First-principles data

C4H8Li2O8 in P-1, triclinic, holes in the valence band
functional: r²SCAN+SOC
Seebeck coefficient at 600 K (doping 1e+18 per cm³): 770 μV/K
Seebeck coefficient at 600 K (doping 1e+19 per cm³): 572 μV/K
Seebeck coefficient at 600 K (doping 1e+20 per cm³): 373 μV/K
Seebeck coefficient at 600 K (doping 1e+21 per cm³): 166 μV/K

BaSrTiS4 in P21/m, electrons
functional: r²SCAN+SOC
Seebeck coefficient at 600 K (doping 1e+18 per cm³): -670 μV/K
Seebeck coefficient at 600 K (doping 1e+19 per cm³): -472 μV/K
Seebeck coefficient at 600 K (doping 1e+20 per cm³): -274 μV/K
Seebeck coefficient at 600 K (doping 1e+21 per cm³): -90 μV/K

Pb2Te3 (lead telluride) in C2/c, monoclinic, conduction electrons
functional: r²SCAN+SOC
remark: The undoped crystal's own electrons and holes change the coefficient by 10 μV/K or more up to 10¹⁹ per cm³ at 600 K and up to 10²⁰ at 900 K, and the second set's often at heavier doping and lower temperature too. Those values, of which some even have their sign reversed, hang on the gap, and on giving electrons and holes the same relaxation time. r2SCAN usually makes a gap too narrow. HSE06 gives these bands a gap of 0.42 eV
Seebeck coefficient at 600 K (doping 1e+18 per cm³): -54 μV/K
Seebeck coefficient at 600 K (doping 1e+19 per cm³): -245 μV/K
Seebeck coefficient at 600 K (doping 1e+20 per cm³): -181 μV/K
Seebeck coefficient at 600 K (doping 1e+21 per cm³): -64 μV/K

Al3AsTe3 in Cm, electrons
functional: r²SCAN+SOC
remark: The undoped crystal's own electrons and holes change the coefficient by 10 μV/K or more up to 10¹⁸ per cm³ at 900 K, and the second set's often at heavier doping and lower temperature too. Those values hang on the gap, and on giving electrons and holes the same relaxation time. r2SCAN usually makes a gap too narrow. HSE06 gives these bands a gap of 1.13 eV
Seebeck coefficient at 600 K (doping 1e+18 per cm³): -573 μV/K
Seebeck coefficient at 600 K (doping 1e+19 per cm³): -377 μV/K
Seebeck coefficient at 600 K (doping 1e+20 per cm³): -195 μV/K
Seebeck coefficient at 600 K (doping 1e+21 per cm³): -76 μV/K

Sr3CaTe4 (strontium calcium telluride) in Cmmm, orthorhombic, conduction electrons
functional: HSE06+SOC
Seebeck coefficient at 600 K (doping 1e+18 per cm³): -568 μV/K
Seebeck coefficient at 600 K (doping 1e+19 per cm³): -371 μV/K
Seebeck coefficient at 600 K (doping 1e+20 per cm³): -184 μV/K
Seebeck coefficient at 600 K (doping 1e+21 per cm³): -56 μV/K

CoTaTe2 (cobalt tantalum telluride) in P3m1, trigonal, conduction electrons
functional: r²SCAN+SOC
remark: The undoped crystal's own electrons and holes change the coefficient by 10 μV/K or more up to 10¹⁹ per cm³ at 600 K and up to 10²⁰ at 900 K, and the second set's often at heavier doping and lower temperature too. Those values, of which some even have their sign reversed, hang on the gap, and on giving electrons and holes the same relaxation time. r2SCAN usually makes a gap too narrow. HSE06 gives these bands a gap of 0.70 eV
Seebeck coefficient at 600 K (doping 1e+18 per cm³): -48 μV/K
Seebeck coefficient at 600 K (doping 1e+19 per cm³): -353 μV/K
Seebeck coefficient at 600 K (doping 1e+20 per cm³): -353 μV/K
Seebeck coefficient at 600 K (doping 1e+21 per cm³): -184 μV/K

isokite (CaFMgO4P), conduction electrons
functional: r²SCAN+SOC
Seebeck coefficient at 600 K (doping 1e+18 per cm³): -498 μV/K
Seebeck coefficient at 600 K (doping 1e+19 per cm³): -302 μV/K
Seebeck coefficient at 600 K (doping 1e+20 per cm³): -127 μV/K

ThTa2O7 (thorium tantalum oxide) in C2/m, monoclinic, conduction electrons
functional: r²SCAN+SOC
Seebeck coefficient at 600 K (doping 1e+18 per cm³): -633 μV/K
Seebeck coefficient at 600 K (doping 1e+19 per cm³): -435 μV/K
Seebeck coefficient at 600 K (doping 1e+20 per cm³): -238 μV/K
Seebeck coefficient at 600 K (doping 1e+21 per cm³): -60 μV/K

BaSrGeO4 in P212121, electrons
functional: r²SCAN+SOC
Seebeck coefficient at 600 K (doping 1e+18 per cm³): -469 μV/K
Seebeck coefficient at 600 K (doping 1e+19 per cm³): -275 μV/K
Seebeck coefficient at 600 K (doping 1e+20 per cm³): -108 μV/K

hexagonal CdTe, conduction electrons
functional: r²SCAN+SOC
Seebeck coefficient at 600 K (doping 1e+18 per cm³): -287 μV/K
Seebeck coefficient at 600 K (doping 1e+19 per cm³): -121 μV/K

Al2SiS in I-42d, electrons
functional: HSE06+SOC
Seebeck coefficient at 600 K (doping 1e+18 per cm³): -526 μV/K
Seebeck coefficient at 600 K (doping 1e+19 per cm³): -331 μV/K
Seebeck coefficient at 600 K (doping 1e+20 per cm³): -158 μV/K
Seebeck coefficient at 600 K (doping 1e+21 per cm³): -54 μV/K

K2AgBi intermetallic in Cmcm, orthorhombic, holes in the valence band
functional: r²SCAN+SOC
remark: The undoped crystal's own electrons and holes change the coefficient by 10 μV/K or more up to 10¹⁸ per cm³ at 900 K, and the second set's often at heavier doping and lower temperature too. Those values hang on the gap, and on giving electrons and holes the same relaxation time. r2SCAN usually makes a gap too narrow. HSE06 gives these bands a gap of 1.12 eV
Seebeck coefficient at 600 K (doping 1e+18 per cm³): 720 μV/K
Seebeck coefficient at 600 K (doping 1e+19 per cm³): 522 μV/K
Seebeck coefficient at 600 K (doping 1e+20 per cm³): 324 μV/K
Seebeck coefficient at 600 K (doping 1e+21 per cm³): 139 μV/K

Sr3Bi2 intermetallic in R-3, rhombohedral, conduction electrons
functional: HSE06+SOC
Seebeck coefficient at 600 K (doping 1e+18 per cm³): 8 μV/K
Seebeck coefficient at 600 K (doping 1e+19 per cm³): -203 μV/K
Seebeck coefficient at 600 K (doping 1e+20 per cm³): -101 μV/K
Seebeck coefficient at 600 K (doping 1e+21 per cm³): -42 μV/K

LiAlGe in F-43m, holes
functional: HSE06+SOC
Seebeck coefficient at 600 K (doping 1e+18 per cm³): 185 μV/K
Seebeck coefficient at 600 K (doping 1e+19 per cm³): 336 μV/K
Seebeck coefficient at 600 K (doping 1e+20 per cm³): 175 μV/K
Seebeck coefficient at 600 K (doping 1e+21 per cm³): 57 μV/K

swedenborgite (Be4NaO7Sb), holes in the valence band
functional: r²SCAN+SOC
Seebeck coefficient at 600 K (doping 1e+18 per cm³): 819 μV/K
Seebeck coefficient at 600 K (doping 1e+19 per cm³): 620 μV/K
Seebeck coefficient at 600 K (doping 1e+20 per cm³): 422 μV/K
Seebeck coefficient at 600 K (doping 1e+21 per cm³): 223 μV/K

AgBiZnO4 (silver bismuth zinc oxide) in Imma, orthorhombic, conduction electrons
functional: HSE06+SOC
Seebeck coefficient at 600 K (doping 1e+18 per cm³): -258 μV/K
Seebeck coefficient at 600 K (doping 1e+19 per cm³): -214 μV/K
Seebeck coefficient at 600 K (doping 1e+20 per cm³): -83 μV/K

InBF4 in Pnma, holes
functional: HSE06+SOC
remark: The holes are so heavy that they may hop rather than move in bands, which the calculation assumes
Seebeck coefficient at 600 K (doping 1e+18 per cm³): 869 μV/K
Seebeck coefficient at 600 K (doping 1e+19 per cm³): 671 μV/K
Seebeck coefficient at 600 K (doping 1e+20 per cm³): 472 μV/K
Seebeck coefficient at 600 K (doping 1e+21 per cm³): 273 μV/K

AuI (gold iodide) in P42/ncm, tetragonal, conduction electrons
functional: HSE06+SOC
Seebeck coefficient at 600 K (doping 1e+18 per cm³): -670 μV/K
Seebeck coefficient at 600 K (doping 1e+19 per cm³): -472 μV/K
Seebeck coefficient at 600 K (doping 1e+20 per cm³): -278 μV/K
Seebeck coefficient at 600 K (doping 1e+21 per cm³): -112 μV/K

AgCu3In4Te8 in P1, holes
functional: r²SCAN+SOC
remark: The undoped crystal's own electrons and holes change the coefficient by 10 μV/K or more up to 10¹⁸ per cm³ at 600 K and up to 10¹⁹ at 900 K, and the second set's often at heavier doping and lower temperature too. Those values, of which some even have their sign reversed, hang on the gap, and on giving electrons and holes the same relaxation time. r2SCAN usually makes a gap too narrow. HSE06 gives these bands a gap of 0.75 eV
Seebeck coefficient at 600 K (doping 1e+18 per cm³): 150 μV/K
Seebeck coefficient at 600 K (doping 1e+19 per cm³): 339 μV/K
Seebeck coefficient at 600 K (doping 1e+20 per cm³): 167 μV/K
Seebeck coefficient at 600 K (doping 1e+21 per cm³): 55 μV/K

Cs2RbBiF6 in Fm-3m, electrons
functional: r²SCAN+SOC
remark: The electrons are so heavy that they may hop rather than move in bands, which the calculation assumes
Seebeck coefficient at 600 K (doping 1e+18 per cm³): -793 μV/K
Seebeck coefficient at 600 K (doping 1e+19 per cm³): -594 μV/K
Seebeck coefficient at 600 K (doping 1e+20 per cm³): -395 μV/K
Seebeck coefficient at 600 K (doping 1e+21 per cm³): -187 μV/K

Cs3F7Ge in P4/mbm, tetragonal, holes in the valence band
functional: HSE06+SOC
Seebeck coefficient at 600 K (doping 1e+18 per cm³): 834 μV/K
Seebeck coefficient at 600 K (doping 1e+19 per cm³): 635 μV/K
Seebeck coefficient at 600 K (doping 1e+20 per cm³): 437 μV/K
Seebeck coefficient at 600 K (doping 1e+21 per cm³): 236 μV/K

Ba2AgScO4 in P4/mmm, holes
functional: r²SCAN+SOC
Seebeck coefficient at 600 K (doping 1e+18 per cm³): 723 μV/K
Seebeck coefficient at 600 K (doping 1e+19 per cm³): 526 μV/K
Seebeck coefficient at 600 K (doping 1e+20 per cm³): 338 μV/K
Seebeck coefficient at 600 K (doping 1e+21 per cm³): 188 μV/K

SrCd2P2 (strontium cadmium phosphide) in P-3m1, trigonal, holes in the valence band
functional: r²SCAN+SOC
Seebeck coefficient at 600 K (doping 1e+18 per cm³): 590 μV/K
Seebeck coefficient at 600 K (doping 1e+19 per cm³): 394 μV/K
Seebeck coefficient at 600 K (doping 1e+20 per cm³): 212 μV/K
Seebeck coefficient at 600 K (doping 1e+21 per cm³): 73 μV/K

BeCdSn2P4 (beryllium cadmium tin phosphide) in I-4, tetragonal, holes in the valence band
functional: HSE06+SOC
Seebeck coefficient at 600 K (doping 1e+18 per cm³): 582 μV/K
Seebeck coefficient at 600 K (doping 1e+19 per cm³): 386 μV/K
Seebeck coefficient at 600 K (doping 1e+20 per cm³): 207 μV/K
Seebeck coefficient at 600 K (doping 1e+21 per cm³): 86 μV/K